First-principles data

OH-terminated α-cristobalite SiO<sub>2</sub>(101) with 4.9 single Si-OH groups per nm², band of the symmetric N-C stretch of CH3 bonded to N (2 modes per cell) at the reacting site after the step O-H* + Mo(NMe2)4 → O-Mo(NMe2)3* + HNMe2, 1.6 nm² surface cell | rev-vdW-DF2 (remark: such values missed their lab check in r2SCAN+rVV10; the product may have lower forms) | harmonic wavenumber (intensity-weighted mean) 898 cm-1
MoCl4 adsorbed on Si-terminated Mo3Si(110) precovered with 7.4 Cl per nm², 1.35 nm² cell | rev-vdW-DF2 (remark: the layer rearranges into a higher form than its reference, and a lower one may exist) | shortest bond from adsorbate Mo to surface Si 2.54 Å | shortest bond from adsorbate Mo to surface Mo 2.79 Å | shortest bond from adsorbate Cl to surface Mo 2.40 Å | shortest bond from adsorbate Cl to surface Si 2.30 Å | longest Mo-Cl bond length within the adsorbate 2.63 Å
hydrogen-passivated Si(100)-2×1 surface with one H bonded to each dimer Si atom, reaction Si-H* + SiH3(NMe2) → Si-SiH3* + HNMe2 (ligand exchange on a hydrogen-ended surface), cell area 1.18 nm² | transition-state theory on HSE06-D3(BJ)//r²SCAN+rVV10 with a CCSD(T) cluster correction (remark: not checked against measurements) | log10 of the rate constant of crossing the barrier in s⁻¹ (from the adsorbed state, 300 °C) 1.7 | log10 of the rate constant of crossing the barrier in s⁻¹ (from the adsorbed state, 400 °C) 3.2
monoanion [MoO<sub>2</sub>(C<sub>4</sub>H<sub>4</sub>O<sub>5</sub>)(OH)(H<sub>2</sub>O)]⁻ in water solution, distorted octahedral, singlet, ligand bound by 1 alcohol O and 1 carboxyl O, protonated at carboxyl O; ligand, in any protonation state: L-malate | B3LYP-D4/C-PCM with no outer waters | O-H bond length of the most positive H 0.977 Å | zero-point energy 348.1 kJ/mol | coordination number of Mo 6
hexagonal lanthanum(III) oxide (#164), silicon-for-lanthanum substitution neighboring a nitrogen-for-oxygen substitution, charge +2, on the O site with 4 La at 2.37 to 2.45 Å, atom: O with 1 N at 1.54 Å and 5 La at 2.62 to 2.94 Å, 1.5 Å from the defect | HSE06 ΔSCF on r²SCAN geometries (remark: such values missed their lab check) | core-level O 1s binding-energy shift (relative to the same site in the perfect crystal) 2.38 eV | core-level O 1s binding-energy shift (relative to the mean over O's sites in the perfect crystal) 2.12 eV
the reaction ScCp2Cl* → ScCp2* + Cl* on Al/Sc-terminated Al3Sc(111) precovered with 10.3 H per nm², 2.03 nm² cell | harmonic transition-state theory on optB88-vdW//rev-vdW-DF2 (remark: the same calculation in rev-vdW-DF2 missed its lab check on clean surfaces' barriers; may be too fast, as any rise to the separated fragments isn't counted) | log10 of the forward rate constant in s⁻¹ (200 °C) 6.5 | log10 of the forward rate constant in s⁻¹ (300 °C) 7.5 | log10 of the forward rate constant in s⁻¹ (400 °C) 8.3
reaction Zr(CH3O)(MeCp)2(CH3)(g) + 2 SiH4(g) → ZrSi2(s) + MeCpH(g) + cyclo[C(CH2)CHCHCHCH](g) + 1/2 C2H4(g) + HCHO(g) + 5 H2(g), MeCpH: 1-methylcyclopentadiene | optB88-vdW//rev-vdW-DF2 (remark: this method missed its lab check, putting depositions too far uphill) | electronic reaction energy 4.59 eV | reaction free energy with each gas at 1 bar (200 °C) 0.71 eV | reaction free energy with each gas at 1 bar (300 °C) 0.01 eV | reaction free energy with each gas at 1 bar (400 °C) -0.69 eV
reactant complex of the gas-phase ligand exchange Ti(CH3CH(CH3)O)4 + SiH2Cl2 → Ti(CH3CH(CH3)O)3Cl + SiH2ClOCH(CH3)2, multiplicity: singlet | r²SCAN-D4//ωB97X-D3(BJ) (remark: not checked against measurements) | enthalpy at 298 K relative to the separated reactants -24.8 kJ/mol
periclase (magnesia), palladium-for-magnesium substitution, total spin moment of 1 μB in the -1 charge state and 0 μB in the -2 charge state | DD-r²SCAN | transition level above valence band (-1/-2) 7.18 eV | transition level below conduction band (-1/-2) 1.44 eV
clean β-Si<sub>3</sub>N<sub>4</sub>(10-10) surface, etch step CH2F2(g) → CH2F (on 1 N) + F (on 1 Si), with the surface's N-Si parted (CH2F2 breaking its C-F bond), cell area 1.32 nm² | transition-state theory on RPBE//r²SCAN+rVV10 (remark: not checked against measurements) | log10 of the rate constant of crossing the barrier in s⁻¹ (from the start of the path, 25 °C) 11.6 | log10 of the rate constant of crossing the barrier in s⁻¹ (from the start of the path, 250 °C) 11.9 | log10 of the rate constant of crossing the barrier in s⁻¹ (from the start of the path, 600 °C) 12.1
beta-gallia, vacant gallium site neighboring a tin-for-gallium substitution, charge 0, spin 1, on the Ga site with 4 O at a mean 1.84 Å and the Ga site with 4 O at a mean 1.84 Å, about C2h symmetry, nucleus: O with 4 Ga at 1.88 to 2.10 Å, 2.77 Å from the atom with the most spin, mean of 4 alike | DD-PBE0 on HSE06 geometries | isotropic ¹⁷O hyperfine coupling a -1.94 MHz | axial ¹⁷O hyperfine coupling b (A∥ = a + 2b) -2.15 MHz | quadrupole coupling eQVzz/h of ¹⁷O -2.30 MHz | net spin on the atom (in its Voronoi cell) 0.022 electrons
rhombohedral lanthanum aluminum oxide, gallium interstitial, at the energy minimum of the migration path | DFT-HSE06 (remark: rough, as the host's stress is far from linear; a rival form or path lies close; not checked against measurements) | relaxation volume (charge +1, Fermi level at the valence band top) 23.0 Å³ | relaxation volume (charge +1, Fermi level at the conduction band bottom) 21.5 Å³
LaCl3(10-10), reaction La(NMe2)* + Cl* + HNMe2(g) → La(NMe2)2* + HCl(g) at a top La atom (originally bonded to 8 Cl), 1.96 nm² cell | rev-vdW-DF2//r²SCAN+rVV10 (remark: not checked against measurements) | reaction energy of the ligand's uptake 1.46 eV
wurtzite beryllia (#186), lithium interstitial, at the energy minimum of the migration path | DFT-PBEsol (remark: not checked against measurements) | lowest principal value of the elastic dipole (positive if it expands the crystal) (charge +1, Fermi level at the valence band top) 5.7 eV | middle principal value of the elastic dipole (positive if it expands the crystal) (charge +1, Fermi level at the valence band top) 5.7 eV | highest principal value of the elastic dipole (positive if it expands the crystal) (charge +1, Fermi level at the valence band top) 9.9 eV
WSi2 (I4/mmm), H trapped at a vacancy of Si | r²SCAN+rVV10 on rescaled r²SCAN geometries (remark: not checked against measurements) | log10 of the vacancies per host atom needed to trap half of the H (100 °C) -24.9 | log10 of the vacancies per host atom needed to trap half of the H (400 °C) -14.1 | log10 of the vacancies per host atom needed to trap half of the H (800 °C) -9.1
gas-phase ion-pair formation e⁻ + NbPhCl4 → NbPhCl3⁺ + Cl⁻ + e⁻ | r²SCAN-D4//ωB97X-D3(BJ) (remark: not checked against measurements) | thermochemical threshold energy at 0 K 6.61 eV
amorphous gallium zinc oxide with an atomic Ga:Zn ratio of 1:5, O atom (neighbours Zn at 1.96 Å (which has 4 O), Zn at 1.96 Å (4 O), Zn at 2.01 Å (4 O), Zn at 2.02 Å (4 O)), sample 7, generated by quenching, no defect introduced | HSE06 ΔSCF on r²SCAN geometries (remark: not checked against measurements; a learned potential made the glass) | core-level O 1s binding-energy shift (relative to its element's mean in the defect-free film) -0.56 eV
amorphous indium zinc oxide with an atomic In:Zn ratio of 1:1, O atom (bonded to 2 In and 1 Zn; 3.98 Å from the defect) at an O vacancy with one H 2.2 Å away (charge -1; as H on metal; the missing O was bonded to 2 In and 1 Zn; the metals nearest to the vacant site are Zn at 1.7 Å, In at 1.7 Å, In at 1.9 Å, Zn at 3.1 Å and Zn at 3.5 Å) | DFT-r2SCAN (remark: not checked against measurements; a learned potential made the glass; it may ionize in a larger cell; metals trap two of the electrons, and in HSE06 such forms are almost never as stable as charge +1; without the cell's charged background, about 0.2 eV higher per unit of positive charge; with the core hole its sign may differ) | initial-state O 1s binding-energy shift (relative to its element's mean in the defect-free film) -0.53 eV | initial-state O 1s binding-energy shift (relative to the same atom without the defect) -0.18 eV
AlN in the amorphous state, one Ar atom, at one cell's bottleneck, in a ring of 6 Al and 6 N atoms, centred 1.68 Å from the nearest atom of the undisturbed glass, closest contact Ar to N 2.36 Å | transition-state theory on r²SCAN+rVV10 (remark: not checked against measurements; a learned potential made the glass; bonds of the glass change; a lower path may be missing; uncertain by an order of magnitude or more; a real film may be far more permeable) | log10 of the permeability in mol/(m s Pa) (that cell's, dilute gas, 25 °C) -141.2 | log10 of the permeability in mol/(m s Pa) (that cell's, dilute gas, 200 °C) -94.4 | log10 of the permeability in mol/(m s Pa) (that cell's, dilute gas, 400 °C) -70.6
unsupported 6-cation-layer (001) slab cleaved from ferroelectric o-ZrO<sub>2</sub> (Pca21), polar axis along c, 1×2 supercell, positive face with 2 added OH⁻ and negative face with 2 added H⁺, 1 substitutional Ta on Zr and 1 substitutional N on O per 53 Å² cell, dopants in the outermost cation plane on the positive side | PBEsol on r²SCAN+rVV10 geometries (remark: not checked against measurements; includes a lasting rearrangement of the host) | solution energy (taking up monoclinic TaON and giving off monoclinic ZrO2) -0.592 eV per Ta
•N≡Ga2Al dangling bond with an added F, near the interface of SiO<sub>2</sub> on polar-face Al<sub>0.25</sub>Ga<sub>0.75</sub>N, 1.1 Å from the SiO<sub>2</sub>/N-face Al<sub>0.25</sub>Ga<sub>0.75</sub>N(000-1) interface (interface 2), on the Al<sub>0.25</sub>Ga<sub>0.75</sub>N side | DFT-r2SCAN (remark: one site in one model; a lower structure may be missing; the passivant doesn't stay bonded at the defect; the defect moves or rebonds away from this site; the same calculation in HSE06 missed its lab check) | transition level above valence band of Al0.25Ga0.75N (0/-1) 1.35 eV | transition level above valence band of Al0.25Ga0.75N (-1/-2) 1.85 eV
Pt at the coincidence interface of Mo(110) with β-Si3N4(0001), one solute atom per 1.05 nm², matched at 15:2 surface cells, rotated by 19.5°, Si3N4 strained by 3.6% and 1.5% | DFT-r2SCAN (remark: this method missed its lab check; an idealized interface, with no sites tried inside the Si3N4; the fracture surfaces are metastable) | Rice-Wang change in the work of separation per solute atom (negative if embrittling) (solute on the Mo fracture surface) 0.68 eV | change in the work of separation per area (solute on the Mo fracture surface) 0.10 J/m²
PtAl (#198), rearranged defect that replaces one Al with N | r²SCAN + defect scattering theory (remark: not checked against measurements; only the initial slope, as a whole at.% may add far less; may not be converged with the cell's size; less reliable, as a host atom has left its site; spin-orbit coupling would change it) | residual resistivity in the dilute limit 192 μΩ cm per at.%
slab model of the monoclinic HfO<sub>2</sub> (-111) surface (P21/c, free-standing, 6 cation layers), both faces carrying 2 H<sub>2</sub>O each, La-doped (2 La for Hf, 1 V_O) per 44 Å² cell, dopants in the outermost cation plane | PBEsol on r²SCAN+rVV10 geometries (remark: not checked against measurements; includes a lasting rearrangement of the host) | solution energy (taking up hexagonal La2O3 and giving off monoclinic HfO2) -0.174 eV per La